DFT results

r2SCAN predicts that FeCu7 (Fm-3m, cubic) (remark: not the ground state) has an atomic volume of 12 Å^3/atom.